{"compound": "Al3 Cu3 Ir2 (112̄0) surface", "space_group": "P3m1", "system": "6.2-Å-thick slab", "method": "r²SCAN", "N(E) within ~0.2 eV of E_F [states/eV per atom]": 0.404}
{"compound": "F1 O4 Rb3 (100) surface", "space_group": "I4/mmm", "system": "10.1-Å-thick slab", "method": "r²SCAN", "N(E) within ~0.2 eV of E_F [states/eV per atom]": 1.568}
{"compound": "Ni5 Se2 Sn1", "space_group": "I4/mmm", "system": "ultrathin sheet, layer number N = 1", "method": "r²SCAN", "N(E) within ~0.2 eV of E_F [states/eV per atom]": 0.589}
{"compound": "D019 Ni₃Sn", "method": "r²SCAN", "N(E) within ~0.2 eV of E_F [states/eV per atom]": 0.567}
{"compound": "Mo1 Ta6", "system": "(101̄1) surface slab, around 8 Å thick, {653} surface in the parent cubic setting", "method": "GGA-PBEsol", "N(E) within ~0.2 eV of E_F [states/eV per atom]": 1.143}
{"compound": "ordered In₀.₂₅Ga₀.₇₅", "space_group": "I4/mmm", "method": "GGA-PBEsol", "N(E) within ~0.2 eV of E_F [states/eV per atom]": 0.374, "⟨v_F⟩ [10⁵ m/s]": 15.00, "G_VRH [GPa]": 6.08, "modulus of elasticity (Hill average) [GPa]": 17.59, "elastic stiffness coefficient c11 [GPa]": 64.30, "elastic stiffness coefficient c12 [GPa]": 58.91}
{"compound": "Au1 C1 Zr2 (001) surface", "space_group": "Cmcm", "system": "7.0-Å-thick slab", "method": "r2SCAN+SOC", "N(E) within ~0.2 eV of E_F [states/eV per atom]": 0.808}
{"compound": "Co2 Fe1", "space_group": "C2/m", "method": "r²SCAN", "N(E) within ~0.2 eV of E_F [states/eV per atom]": 0.654, "spin polarisation near the Fermi level [%]": -61.23, "largest on-site spin moment [μ_B]": 2.844}
{"compound": "FePt4Zn", "space_group": "P4/mmm", "system": "(110) surface, 7.7 Å film", "method": "HSE", "N(E) within ~0.2 eV of E_F [states/eV per atom]": 0.358, "spin polarisation near the Fermi level [%]": -2.04}
{"compound": "Hg2 Yb1", "system": "(112̄0) surface slab, ca. 10 Å thick, outermost mercury exchanged for silver", "method": "r²SCAN", "remark": "doubtful", "N(E) within ~0.2 eV of E_F [states/eV per atom]": 0.443}
{"compound": "Al2 Co1 Fe1 (110) surface", "space_group": "Fm3̄m", "system": "4.0-Å-thick slab", "method": "PBEsol+SOC", "N(E) within ~0.2 eV of E_F [states/eV per atom]": 1.104, "largest on-site spin moment [μ_B]": 2.038, "largest magnitude of the atomic orbital moment μ_L [μ_B]": 0.083}
{"compound": "Ca3 In4 Mg1 (110) surface", "space_group": "P4/mmm", "system": "5.3-Å-thick slab", "method": "GGA-PBEsol", "remark": "doubtful: the cells may differ in a second way, such as a distortion that only some of them made, so their differences needn't come from the stated change", "N(E) within ~0.2 eV of E_F [states/eV per atom]": 0.548}
{"compound": "Nb1 Pd1 Si1 (010) surface", "space_group": "Pnma", "system": "7.5-Å-thick slab", "method": "r²SCAN", "N(E) within ~0.2 eV of E_F [states/eV per atom]": 0.701}
{"compound": "Au1 Ba6 Pt2 (101̄0) surface", "space_group": "P3̄1m", "system": "6.8-Å-thick slab", "method": "r2SCAN+rVV10+SOC", "N(E) within ~0.2 eV of E_F [states/eV per atom]": 0.792}
{"compound": "Co1 Ir1 Ti4", "space_group": "P4/mmm", "method": "BLYP", "N(E) within ~0.2 eV of E_F [states/eV per atom]": 0.650, "spin polarisation near the Fermi level [%]": 1.36, "largest on-site spin moment [μ_B]": 0.244}
{"compound": "Al2 C4 Ta1 Ti1 (010) surface", "space_group": "C2/m", "system": "7.7-Å-thick slab", "method": "GGA-PBEsol", "N(E) within ~0.2 eV of E_F [states/eV per atom]": 0.350}
{"compound": "Cu1 Mg4 Zn1", "system": "(100) surface slab, ca. 13 Å thick, outermost magnesium exchanged for indium", "method": "GGA-PBEsol", "N(E) within ~0.2 eV of E_F [states/eV per atom]": 0.394}
{"compound": "Zr5NbC6", "space_group": "C2/m", "system": "(010) surface, 14.7 Å film", "method": "r2SCAN+SOC", "N(E) within ~0.2 eV of E_F [states/eV per atom]": 0.254}
{"compound": "Pd1 Rh8 (100) surface", "space_group": "I4/mmm", "system": "8.0-Å-thick slab", "method": "rVV10", "N(E) within ~0.2 eV of E_F [states/eV per atom]": 1.770}
{"compound": "Se4 Ta1 W1", "space_group": "Pmma", "system": "ultrathin sheet, layer number N = 1", "method": "DFT-LDA", "N(E) within ~0.2 eV of E_F [states/eV per atom]": 0.507}
{"compound": "Mo2 Pt1 Ti3 (110) surface", "space_group": "P4/mmm", "system": "6.7-Å-thick slab", "method": "DFT-LDA", "N(E) within ~0.2 eV of E_F [states/eV per atom]": 1.263}
{"compound": "As1 Ga3 N1 Sb1 (010) surface", "space_group": "Imm2", "system": "7.8-Å-thick slab", "method": "r²SCAN", "remark": "doubtful: the k-mesh, or the interpolation on it, may be too coarse", "N(E) within ~0.2 eV of E_F [states/eV per atom]": 0.141}
{"compound": "Cu8 Pd1 (100) surface", "space_group": "I4/mmm", "system": "7.6-Å-thick slab", "method": "HSE", "N(E) within ~0.2 eV of E_F [states/eV per atom]": 0.250}
{"compound": "HfMnIrRh", "space_group": "F-43m", "system": "(110) surface, 6.6 Å film", "method": "GGA-PBEsol", "N(E) within ~0.2 eV of E_F [states/eV per atom]": 0.726, "largest on-site spin moment [μ_B]": 3.959}